Calculated properties

compound  symmetry  system  method  remark  result
splitting off of C from adsorbed CCCC, leaving adsorbed CCC, on Si-terminated tetragonal MoSi2(112)  -  -  harmonic transition-state theory on RPBE//rev-vdW-DF2  -  log10 of the forward rate coefficient in s⁻¹ at 200 °C -3.8; log10 of the forward rate coefficient in s⁻¹ at 300 °C -0.7; log10 of the forward rate coefficient in s⁻¹ at 400 °C 1.5
free-standing (001) slab of polar orthorhombic (Pca21) HfO2 with 6 cation layers  -  polar axis c, with 4 H2O taken up on each face per 26 Å² cell, faces named by its polarization as cut  LDA on r²SCAN+rVV10 geometries  not checked against measurements; the film left that phase as it relaxed, and what it became depends on the search  slab energy in excess of the bulk crystal and free H2O at 0 K, divided by the total area of both surfaces -1.810 J/m²; excess energy over the bulk monoclinic (P21/c) polymorph and free H2O molecules at 0 K -444.6 meV per cation
amorphous MoO3 with 4.1 OH/nm² (model of the native oxide on Mo)  -  reaction [C4H9O3P]H* + HfCl4 → [C4H9O3P]HfCl3* + HCl at a full inhibitor layer of butylphosphonic acid (bound by BuPO3H2 + OH* → PC4H10O3* + H2O; 3.4 per nm²), 1.46 nm² cell, gas at 10 Pa  transition-state theory on HSE06-D3(BJ)//r²SCAN+rVV10  not checked against measurements; a chelated product may be lower; from a constrained structure, not a true saddle; one patch of a glass that a learned potential made; with estimated vibrations  log10 of the rate constant of the reverse reaction in s⁻¹ at 250 °C 10.0
the gas-phase dissociative ionization e⁻ + Hf(OMe)4 → Hf(OMe)3⁺ + OCH3 + 2 e⁻  -  -  ωB97M-V//ωB97X-D3(BJ)  not checked against measurements  thermochemical threshold E_th(0 K) 11.02 eV
one He atom on free-standing monolayer 1T-HfS2 with one S vacancy in the upper face  -  -  RPBE-D3(0) on r²SCAN+rVV10 geometries  r2SCAN+rVV10 missed its lab check on the few such cases measured; partly strain, at r2SCAN+rVV10's lattice constant  E_TS − E_sheet − E_gas for permeation 2.34 eV; barrier to pass through the sheet from its physisorption well on the upper side 2.38 eV
gaseous TaCl5(OH2)  -  -  PBE0-D3(BJ)  -  total dipole moment 3.19 D; E(HOMO) -8.57 eV; theoretical HOMO-LUMO separation 5.23 eV; E_ZPVE 84.1 kJ/mol; S⦵(298 K) 458 J/(mol K); strongest IR band position (harmonic) 362 cm^-1
gas-phase reaction Ru(C2H5)Cp(CO) + SiH3NHSiH3 → RuH(N(SiH3)2)(C2H5)Cp(CO)  -  second reactant: a molecular model of an imide bridge; surface modeled: silicon nitride  ωB97X-D3(BJ)  a species has a lower, rearranged form  charge on the ruthenium centre in the product by Hirshfeld partitioning 0.44 e
amorphous SiO2 after drying, with exposed, strained Si and a free OH coverage of 1.4 per nm²  -  reaction SiHCl3 → SiHCl2* + Cl* (opening one of the surface's Si-O bonds), 1.45 nm² cell, gas at 10 Pa  transition-state theory on optB88-vdW//r²SCAN+rVV10  r2SCAN+rVV10 missed its lab check on sticking probabilities; one patch of a glass that a learned potential made; the slab has a lower form  activation energy for reaction out of the adsorbed state from the Arrhenius equation at 250 °C 0.44 eV; log10 of the forward rate constant from the adsorbed state (s⁻¹) at 250 °C 7.3; log10 of the rate constant of the reverse reaction in s⁻¹ at 250 °C 1.4; log10 of the forward rate per site in s⁻¹ at 250 °C, ignoring the reverse reaction 1.6
the reaction Al(Me-amd)(CH3)* → Al(CH3)* + Me-amd* on Al/Co-terminated CoAl(110)  -  Me-amd: N,N'-dimethylacetamidinate  harmonic transition-state theory on rev-vdW-DF2  this method missed its lab check on barriers  log10 of the forward rate coefficient in s⁻¹ at 200 °C 9.7; log10 of the forward rate coefficient in s⁻¹ at 300 °C 10.0; log10 of the forward rate coefficient in s⁻¹ at 400 °C 10.2; log10(k_rev/s⁻¹) at 300 °C, per site at unit coverages 8.1
gas-phase dissociation AsH2Ph → AsH2 + Ph  -  -  r²SCAN-D4//ωB97X-D3(BJ)  not checked against measurements  BDE at 0 K 2.87 eV
single Zr atom on free-standing pristine h-BN monolayer  -  at the transition state for passing through  r²SCAN+rVV10  -  d_⊥ from the sheet mid-plane 0.17 Å; Zr Bader charge 1.76 e; Hirshfeld magnetic moment of Zr 0.59 μB; total magnetic moment 0 μB; closest Zr–N distance 2.03 Å; closest Zr–B distance 2.16 Å
a free-standing (010) film of 12 cation layers cut from polar orthorhombic (Pca21) Hf0.5Zr0.5O2  -  polar axis c, Hf and Zr in alternate planes, bare  r²SCAN+rVV10  not checked against measurements  polar displacement ratio u_mid/u_bulk (mid-film component along u_bulk) 101 %; modulus of the in-plane polar displacement u_IP (cations relative to anions, slab centre) 0.291 Å; absolute out-of-plane polar displacement of the cations with respect to the anions at mid-film 0.000 Å
reaction SiCl* + H* → HCl* + Si* on Co/Si-terminated CoSi(100) precovered with 16.2 Si per nm²  -  1.17 nm² cell  harmonic transition-state theory on rev-vdW-DF2  this method missed its lab check on clean surfaces' barriers; the surface itself rearranges; the layer rearranges into a lower form than its reference; an adsorbed state may be short-lived; the barrier may be far too high, as the path may not begin at the reactant's lowest pose; the layer is metastable  log10 of the forward rate constant in site⁻¹ s⁻¹ at 200 °C and unit coverages -10.6; log10 of the forward rate constant in site⁻¹ s⁻¹ at 300 °C and unit coverages -6.4; log10 of the forward rate constant in site⁻¹ s⁻¹ at 400 °C and unit coverages -3.4
near-interface Ga dangling bond backed by three N, Si3N4 on the polar faces of Al0.25Ga0.75N  -  0.6 Å into the Al0.25Ga0.75N from interface 1, the metal face, (0001), of Al0.25Ga0.75N against Si3N4, total charge 0, reaction: Ga• + H2 → Ga-H + H  LC-ωPBE  one path at one site in one model; the released atom ends up bonded, not free; an end point may not be fully relaxed; more than one step, with one saddle converged; not checked against measurements  E_a,rev 0.16 eV
decomposition of surface-bound MoCl2 to surface-bound MoCl and Cl on Mo(110) with 5.3 coadsorbed C atoms per nm²  -  1.12 nm² cell  r²SCAN+rVV10//rev-vdW-DF2  the same calculation in rev-vdW-DF2 missed its lab check on clean surfaces' barriers; the layer has a lower arrangement that the search missed; the layer rearranges into a higher form than its reference, and a lower one may exist  transition-state energy relative to that on the clean surface, both referenced to the gas phase -0.46 eV
the gas-phase dissociative electron attachment e⁻ + Mo(OH)4 → Mo(OH)3 + OH⁻  -  -  PBE0-D3(BJ)//ωB97X-D3(BJ)  not checked against measurements  thermochemical threshold E_th(0 K) 1.94 eV
CoSi2(111) without adsorbates, its outer trilayer consisting of one Co plane between two Si planes  -  surface Si atom (bonded to 3 Co and 2 Si, and to O of the adsorbate; level with the adsorbate-free surface's top heavy atom) beside intact adsorbed acetylacetone (enol), coverage 0.91 per nm²  r²SCAN ΔSCF on r²SCAN+rVV10 geometries  its lab check passed, but had no case like this  Si 2p3/2 core-level binding energy (CLBE, Fermi-level reference, aligned to one measured peak) 99.69 eV; binding energy offset of the silicon 2p3/2 photoemission peak from the substrate's own peak 0.30 eV; initial-state contribution to the Si 2p3/2 core-level shift relative to the substrate peak 0.22 eV; final-state contribution to the Si 2p3/2 core-level shift relative to the substrate peak 0.08 eV
GaAs  F-43m  O_As at the (111) extrinsic stacking fault, charge +1, relative to its site in the bulk on the polar fault's lower-energy side  PBEsol on rescaled r²SCAN geometries (VASP)  not checked against measurements; uncertain by about 0.005 eV from the potential step across the fault  segregation energy in a cubic-stacked layer 1.2 Å from the fault centre towards the cation face 0.021 eV; E_site (hexagonal stacking, 2.0 Å from the fault midplane toward the anion face) -0.055 eV
the reaction CH* → C* + H* on Ni/Si-terminated NiSi(111) precovered with 7.8 Si per nm²  -  1.16 nm² cell  harmonic transition-state theory on rev-vdW-DF2  this method missed its lab check on clean surfaces' barriers; the surface itself rearranges  log10 of the forward rate coefficient in s⁻¹ at 200 °C -7.3; log10 of the forward rate coefficient in s⁻¹ at 300 °C -3.6; log10 of the forward rate coefficient in s⁻¹ at 400 °C -1.1; log10(k_rev/s⁻¹) at 300 °C, per site at unit coverages 0.0
single In_Ru defect on a site 3.9 Å under the stepped (10-15) surface of Ru  -  -  RPBE on rescaled rev-vdW-DF2 geometries  the same calculation in rev-vdW-DF2 missed its lab check on pure metals  ΔE for host + InH3(g) → host with In in place of one Ru + 3/2 H2(g) + Ru(s) -0.73 eV
α-Al2O3(0001) hydroxylated to 15.3 bridge-bonded OH per nm²  -  ordered monolayer of the aminosilane C8H21NSi (O-H* + R-SiMe2(NMe2) → O-SiMe2R* + HNMe2, R = butyl)  optB88-vdW on rev-vdW-DF2 geometries  this kind of calculation missed its lab check  grafting density giving the lowest per-molecule energy (of 2.04, 2.56 and 3.41) 2.56 molecules/nm²
Si  -  B_Si–Zn_Si pair, net spin 0 μB at charge -1 and 1 μB at charge -2  DD-r²SCAN  the pair isn't bound at some charges; such values missed their lab check  Franck–Condon relaxation energy in charge state -1 after a vertical transition from charge state -2 0.23 eV; mean number of phonons emitted (Huang–Rhys factor) on relaxing in charge state -1 from the charge -2 geometry 17; effective phonon energy ħΩ in charge state -1, along the -1/-2 configuration coordinate 14 meV; Franck–Condon relaxation energy in charge state -2 after a vertical transition from charge state -1 0.26 eV; mean number of phonons emitted (Huang–Rhys factor) on relaxing in charge state -2 from the charge -1 geometry 15; effective phonon energy ħΩ in charge state -2, along the -1/-2 configuration coordinate 17 meV
Mo(110)/wz-Al0.67Sc0.33N(0001)/Mo(110) heterostructure under short-circuit conditions  -  8 cation planes thick, ordered alloy with zigzag chains of the rarer cation, bcc Mo strained to fit the film, abrupt single-domain model, with 1 N added for each outermost cation at its top interface, polarized away from the top interface  r²SCAN+rVV10  not checked against measurements; an electrode reconstructed; includes any change in the interface's reconstruction  energy change on adding nitrogen to the stoichiometric interface from N2 at 0 K, no correction applied -0.74 eV per N added
aqueous Si–Si bond cleavage in Si(SiH3)F2-SiH3 (a cluster model of silicon) by H2O with the assistance of HF  -  3 further explicit waters, etchant at 1 mol/L, associative path  ωB97M-V/SMD//B3LYP-D4  this method missed its lab check  electronic energy of the product complex relative to the isolated reactants -142.7 kJ/mol